Q: What does hybrid DFT (HSE06) give for the Dy-Cu-Au compound Dy2CuAu in Fm-3m, no. 225?
A: The incompressibility is 79 GPa.

Task: estimate the DFT (PBEsol) result for the Pd-Cu-Au-In compound Pd3CuAu2In6 in R-3, no. 148.
Answer: incompressibility 98 GPa

Task: estimate the MACE-MPA-0 (machine-learned potential) result for the Ir-Co-Al compound Ir2CoAl4 in R-3m, no. 166.
Answer: incompressibility 179 GPa

Task: estimate the DFT (r2SCAN) result for AuVO3 (gold vanadium oxide) in Cm, no. 8.
Answer: incompressibility 68 GPa

Task: estimate the HSE06+D3(BJ) result for Pt2SnS2Se4 in C2/m, no. 12.
Answer: incompressibility 54 GPa

Task: estimate the MACE-MPA-0 (machine-learned potential) result for KRbLi2Cd2O4 in Cm.
Answer: incompressibility 51 GPa

Q: What does PET-MAD-S 1.6 (machine-learned potential) give for Ba2SrIn2P4 (barium strontium indium phosphide) in C2/m, no. 12?
A: The incompressibility is 43 GPa.

Q: What does DFT (PBEsol) give for LaCd3Al2 in P6/mmm?
A: The incompressibility is 66 GPa.